We ran r²SCAN on Sb substituting for Ti in NiAs-type TiSe in P63/mmc (1 in 18) and found that its electronic DOS in a window of about ±0.4 eV centered on the Fermi energy is 0.749 states/eV per atom.

When a neutral vacancy on the Sn sublattice in Ca₂ZnSn in P4/mmm (32-site supercell, all Δμ = 0 relative to the elemental phases) is calculated with r²SCAN, the defect formation energy is 1.69 eV.

We ran PET-OMat-S (machine-learned potential) on Sc₂MnFeCGe₂ in Cm and found that its enthalpy of formation is -0.56 eV per atom.

When a Ga dopant on a Nb site in t-LaNbO₄ (site fraction 1/8) is calculated with HSE, the net spin magnetic moment per cell is 2 Bohr magnetons and the largest single-site spin moment (m_max) is 0.414 Bohr magnetons.

When a (100)-oriented surface of Sc₄Ge₂O in I4/mmm (thickness t = 10.3 Å) is calculated with GGA-PBEsol, the WF is 3.29 eV.

When a (001)-oriented film of Ca₄PtAu (film thickness ~11 Å, plane indexed on the ordered lattice, Cd replacing the outermost Ca atoms) is calculated with r²SCAN, the electronic DOS in a window of about ±0.2 eV centered on the Fermi energy is 0.623 states/eV per atom.

We ran HSE on a neutral vacancy on the Al sublattice (site 1 of 6) in Ta₂NbNi₃Al₆ in Cm (36-site supercell, all Δμ = 0 relative to the elemental phases) (remark: doubtful: it includes the strain energy of another functional's geometry) and found that its defect formation energy is 2.16 eV.

When Al₂InAs₃ in Cmc2₁ is calculated with HSE, the Al–neighbour distance averaged over the 4 closest atoms is 2.461 Å.

When an Ir dopant on a Bi site in trirutile-type MgBi₂O₆ (site fraction 1/8) is calculated with HSE, the ΔE_sub is 0.45 eV.

We ran PBE0 on FrLi₂AgS₂ in C2/m and found that its calculated E_gap is 4.10 eV.

When undoped ZnSiAs2 (I-42d) is measured, the band gap is 1.75 eV. When an Au dopant on a Si site in chalcopyrite ZnSiAs₂ (site fraction 1/10) is calculated with MS-PBEl, the calculated largest eigenvalue gap in the neighborhood of the Fermi level is 1.051 eV and the calculated E_gap (HOMO-LUMO) is 0.000 eV.

We ran HSE on a neutral B antisite on the P site (site 2 of 2) in B₂NP in R3m (calculated in a cell of 32 atoms) and found that its calculated largest eigenvalue gap in the neighborhood of the Fermi level is 0.609 eV and its calculated E_gap (HOMO-LUMO) is 0.000 eV.

When ScMnSi in P4/nmm is calculated with r²SCAN (remark: doubtful: it includes the strain energy of another functional's geometry), the enthalpy of formation is -0.63 eV per atom.

When a (101)-oriented surface of Sc₅Pt₄Zn in P4/mmm (thickness t = 13.0 Å) is calculated with GGA-PBEsol, the electronic DOS in a window of about ±0.2 eV centered on the Fermi energy is 0.705 states/eV per atom.

When a neutral In antisite on the Rh site in RhIn₄ in P2/m (30-atom host supercell, In-rich regime) is calculated with r2SCAN+SOC (remark: doubtful: it includes the strain energy of another functional's geometry), the defect formation energy is 0.50 eV.

When a vanadium dopant on a Hf site in Ba₃Hf₂O₇ in I4/mmm (site fraction 1/4) is calculated with GGA-PBEsol, the largest single-site spin moment (m_max) is 0.919 Bohr magnetons.